[DFT-r2SCAN] rhombohedral Ti₆LiC₅O₂ (R3m): modulus of rigidity = 97 GPa, modulus of elasticity = 252 GPa
[DFT-r2SCAN] cubic Al₅Ni₄Mn₇ (P4̄3m): modulus of rigidity = 49 GPa, modulus of elasticity = 130 GPa
[DFT-PBEsol] tetragonal Dy₂LiSi₂ (P4/mbm): modulus of rigidity = 48 GPa, modulus of elasticity = 118 GPa
[DFT-PBEsol] orthorhombic Ti₃HfN₅ (Cmcm): modulus of rigidity = 164 GPa, modulus of elasticity = 409 GPa
[DFT-r2SCAN] Sn3Te2Se (Pnma): modulus of rigidity = 12 GPa, modulus of elasticity = 31 GPa
[DFT-r2SCAN] cubic V₂LiO₄ (Fd3̄m): modulus of rigidity = 68 GPa, modulus of elasticity = 179 GPa
[DFT-r2SCAN] trigonal AgYSe₂ (P3m1): modulus of rigidity = 14 GPa, modulus of elasticity = 39 GPa
[DFT-r2SCAN] trigonal Nb₃SnBaKO₉ (P3m1): modulus of rigidity = 88 GPa, modulus of elasticity = 226 GPa
[r2SCAN+rVV10] tetragonal PbTiO3 (P4mm): modulus of rigidity = 53 GPa, modulus of elasticity = 133 GPa; vs measured: Young's modulus = 81 GPa (298 K)
[DFT-r2SCAN] Li3Zr2NbIrPt2Ga3 (Imm2): modulus of rigidity = 75 GPa, modulus of elasticity = 194 GPa
[DFT-r2SCAN] tetragonal Mn₂La₂KO₇ (I4/mmm): modulus of rigidity = 77 GPa, modulus of elasticity = 199 GPa
[DFT-r2SCAN] V2CH (R-3m): modulus of rigidity = 135 GPa, modulus of elasticity = 341 GPa
[DFT-r2SCAN] rhombohedral sodium yttrium oxide (R3̄m): modulus of rigidity = 58 GPa, modulus of elasticity = 144 GPa
[DFT-r2SCAN] rhombohedral Hf₃ON₃Cl (R3̄m): modulus of rigidity = 13 GPa, modulus of elasticity = 36 GPa
[DFT-r2SCAN] orthorhombic titanium(III) oxyfluoride (Pmn2₁): modulus of rigidity = 47 GPa, modulus of elasticity = 129 GPa
[DFT-r2SCAN] rhombohedral TaAl₆Sr₆LiO₁₈ (R3̄): modulus of rigidity = 32 GPa, modulus of elasticity = 83 GPa
[DFT-r2SCAN] cubic In₃GdO₆ (Ia3̄): modulus of rigidity = 58 GPa, modulus of elasticity = 154 GPa
[DFT-r2SCAN] rhombohedral Be₃TeO₆ (R3̄): modulus of rigidity = 56 GPa, modulus of elasticity = 138 GPa
[DFT-r2SCAN] BeO (F-43m): modulus of rigidity = 166 GPa, modulus of elasticity = 399 GPa; vs measured: BeO (P63mc): Young's modulus = 400 GPa (ceramic, hot-pressed); BeO (bromellite, P63mc): shear modulus = 161.8 GPa (ultrasonic)
[r2SCAN+D3] monoclinic TiTeCl₃F₅ (Cm): modulus of rigidity = 9 GPa, modulus of elasticity = 23 GPa
[DFT-r2SCAN] cubic ordered CsGe₀.₇₅Si₀.₂₅ (P4̄3n): modulus of rigidity = 6 GPa, modulus of elasticity = 15 GPa
[r2SCAN+rVV10] Ba2SrPbTe4 (Pmma): modulus of rigidity = 20 GPa, modulus of elasticity = 51 GPa
[DFT-r2SCAN] tetragonal Cu₂CaNaO₄ (I4/mmm): modulus of rigidity = 69 GPa, modulus of elasticity = 175 GPa
[DFT-r2SCAN] orthorhombic aluminium antimonate (Pbcn): modulus of rigidity = 150 GPa, modulus of elasticity = 371 GPa